Computed values

We ran linear response in r²SCAN on EuGe2-type BaSi₂ and found that its electron-phonon coupling strength is 0.35.

When LaSc₂O₄ in Cmcm is calculated with linear response in r²SCAN, the electron-phonon coupling strength is 0.34.

We ran linear response in r²SCAN on Sc₄CS₂ in Cmmm and found that its electron-phonon coupling strength is 0.26.

When Sc₃AlC₄ in Cm (spin-orbit: if heavy) is calculated with linear response in r²SCAN, the electron-phonon coupling strength is 0.31.

When PrTiN2 in Pmmn is calculated with linear response in r²SCAN, the electron-phonon coupling strength is 0.90.

We ran linear response in PBEsol on ZrNb₃C₄ in R3̄m and found that its electron-phonon coupling strength is 0.72.

When LaAlGe2 in P-3m1 is calculated with linear response in PBEsol, the electron-phonon coupling strength is 0.68.

When Sc₃Ni₂Al₄ in P6̄ is calculated with linear response in r²SCAN, the electron-phonon coupling strength is 0.30.

When Ga₂Ti₇O₆ in C2/m is calculated with linear response in r²SCAN, the electron-phonon coupling strength is 0.38.

When Zr₃NbC₄ in R3̄m is calculated with linear response in PBEsol, the electron-phonon coupling strength is 0.50.

When Tb3Tm in I4/mmm is calculated with linear response in r²SCAN, the electron-phonon coupling strength is 0.80.

When Sc2GeSe in R-3m is calculated with linear response in r²SCAN, the electron-phonon coupling strength is 0.13.

When Sr₂Cu₂In in Immm is calculated with linear response in r²SCAN, the electron-phonon coupling strength is 0.34.

When LaNiCuGe2 in P4/nmm is calculated with linear response in r²SCAN, the electron-phonon coupling strength is 0.32.

We ran linear response in r²SCAN on Hf₅TiC₅ in C2/m and found that its electron-phonon coupling strength is 0.37.

When ZrMo₂Al₄ in I4/mmm is calculated with linear response in r²SCAN, the electron-phonon coupling strength is 0.28.